mBEEF gives NbWMo₄ (Cmm2) a density of states within about 0.2 eV of the Fermi level of 0.493 states/eV per atom.
PBEsol predicts that the (110) surface of inverse Heusler Fe2CoSi (F-43m) (3.9 Å film) has a density of states within about 0.2 eV of the Fermi level of 0.989 states/eV per atom, a spin polarisation near the Fermi level of -37.06 % and a largest spin moment on one atom of 2.722 μB.
r²SCAN predicts that the BaSrRhO₃(1 0 0) surface (C2/m) (film thickness 19.6 Å) has a density of states within about 0.2 eV of the Fermi level of 0.356 states/eV per atom.
HSE06 predicts that the TaV₂(101̄0) surface (P6₃/mmc) (film thickness 8.7 Å) has a density of states within about 0.2 eV of the Fermi level of 0.659 states/eV per atom.
r²SCAN gives W₄Mo₃ (C2/m) a density of states within about 0.2 eV of the Fermi level of 0.468 states/eV per atom.
PBEsol gives the (11-20) surface of Mn2AuC (R-3m) (4.3 Å film) a density of states within about 0.2 eV of the Fermi level of 0.702 states/eV per atom, a spin polarisation near the Fermi level of -9.51 % and a largest spin moment on one atom of 2.634 μB.
vdW-DF2 gives MnPd2Ga (I4/mmm) a density of states within about 0.2 eV of the Fermi level of 0.435 states/eV per atom, a mean Fermi velocity of 4.303 10⁵ m/s, a spin polarisation near the Fermi level of -24.76 % and a largest spin moment on one atom of 3.614 μB.
vdW-DF2 predicts that the Ir₄Ni₅(1 1 0) surface (I4/mmm) (film thickness 11.0 Å) has a density of states within about 0.2 eV of the Fermi level of 1.681 states/eV per atom.
HSE06 gives the LaYBi(1 0 0) surface (P4/nmm) (film thickness 9.2 Å) a density of states within about 0.2 eV of the Fermi level of 0.898 states/eV per atom.
r²SCAN predicts that the NbRh(0 1 0) surface (P2₁/m) (film thickness 11.4 Å) has a density of states within about 0.2 eV of the Fermi level of 0.930 states/eV per atom.
rVV10 gives a sheet of Ni5AlSe2 (I4/mmm) (3 layers) a density of states within about 0.2 eV of the Fermi level of 0.531 states/eV per atom.
HSE06 gives a film, in (101̄0) orientation, of Sr₂CaAg₆ (~7 Å thick ({11-20} of the parent hexagonal lattice)) (remark: doubtful: the k-mesh, or the interpolation on it, may be too coarse) a density of states within about 0.2 eV of the Fermi level of 0.247 states/eV per atom.
r²SCAN predicts that La2SnO (P4/nmm) has a density of states within about 0.2 eV of the Fermi level of 0.230 states/eV per atom.
HSE06 gives the Ni₃Sb(1 0 0) surface (I4/mmm) (film thickness 5.5 Å) a density of states within about 0.2 eV of the Fermi level of 0.591 states/eV per atom.
PBEsol predicts that a film, in (001) orientation, of ScPdGa (film thickness ~8 Å) has a density of states within about 0.2 eV of the Fermi level of 0.768 states/eV per atom.
BEEF-vdW predicts that the CoCuSnBi(112̄0) surface (P3m1) (film thickness 6.1 Å) has a density of states within about 0.2 eV of the Fermi level of 0.851 states/eV per atom.
LDA gives LaNiRuGe₂ (I4̄m2) a density of states within about 0.2 eV of the Fermi level of 0.617 states/eV per atom.
PBEsol predicts that CaRuCoSi₂ (I4̄m2) has a density of states within about 0.2 eV of the Fermi level of 0.560 states/eV per atom, a shear modulus (Hill average) of 73.62 GPa, a Young's modulus (Hill average) of 184.9 GPa, an elastic constant C11 of 225.6 GPa, an elastic constant C12 of 94.45 GPa and an elastic constant C13 of 81.57 GPa.
HSE03 gives TiIrCoAl (P4mm) a density of states within about 0.2 eV of the Fermi level of 0.360 states/eV per atom and a mean Fermi velocity of 3.904 10⁵ m/s.
r²SCAN predicts that the ZrTiNb₂N₄(112̄0) surface (P3m1) (film thickness 4.5 Å) has a density of states within about 0.2 eV of the Fermi level of 0.567 states/eV per atom.
PBEsol predicts that the Rh₆CuAl₅(0 1 0) surface (Cmmm) (film thickness 12.6 Å) has a density of states within about 0.2 eV of the Fermi level of 0.470 states/eV per atom.
PBEsol predicts that the MnPt₃Sb₈(0001) surface (R3̄) (film thickness 11.1 Å) (remark: not the ground state) has a density of states within about 0.2 eV of the Fermi level of 0.556 states/eV per atom, a spin polarisation near the Fermi level of -11.78 % and a largest spin moment on one atom of 2.953 μB.
PBEsol predicts that Au₄Cu₃ (I4/mmm) has a density of states within about 0.2 eV of the Fermi level of 0.300 states/eV per atom, a shear modulus (Hill average) of 26.19 GPa, a Young's modulus (Hill average) of 74.74 GPa, an elastic constant C11 of 186.9 GPa, an elastic constant C12 of 161.6 GPa and an elastic constant C13 of 167.5 GPa.
PBEsol gives the YZn₂Ge₂(0 0 1) surface (Cmcm) (film thickness 6.0 Å) a density of states within about 0.2 eV of the Fermi level of 0.620 states/eV per atom.
r²SCAN gives ScZrRuCo (P4mm) a density of states within about 0.2 eV of the Fermi level of 0.376 states/eV per atom, a mean Fermi velocity of 4.624 10⁵ m/s and a spin polarisation near the Fermi level of 30.70 %.
rMS-RPBEl gives the ordered NbAs₀.₅P₀.₅(0 1 0) surface (Imm2) (film thickness 15.3 Å) a density of states within about 0.2 eV of the Fermi level of 0.448 states/eV per atom.
r²SCAN+rVV10 gives tantalum diboride (I4₁/amd) a density of states within about 0.2 eV of the Fermi level of 0.288 states/eV per atom.
PBEsol predicts that the (100) surface of CoGe2 (C2/m) (14.4 Å film) has a density of states within about 0.2 eV of the Fermi level of 0.536 states/eV per atom.
rev-vdW-DF2 predicts that the TaNbMoP₃(0 1 0) surface (Amm2) (film thickness 9.8 Å) (remark: doubtful: the cells may differ in a second way, such as a distortion that only some of them made, so their differences needn't come from the stated change) has a density of states within about 0.2 eV of the Fermi level of 0.581 states/eV per atom.
HSE12s predicts that the Sn₄SbAs₂(1 0 1) surface (I4̄2m) (film thickness 10.5 Å) has a density of states within about 0.2 eV of the Fermi level of 0.478 states/eV per atom.
rev-vdW-DF2 predicts that a film, in (101̄0) orientation, of LaRhGa (thickness ≈ 12 Å, indices referred to the ordered cell, Zr substituted for the outermost La) has a density of states within about 0.2 eV of the Fermi level of 0.669 states/eV per atom.
HSE06 gives a (100) film of CaCo4As2 (about 14 Å thick (on the ordered crystal's own axes)) a density of states within about 0.2 eV of the Fermi level of 0.187 states/eV per atom, a spin polarisation near the Fermi level of 42.50 % and a largest spin moment on one atom of 1.958 μB.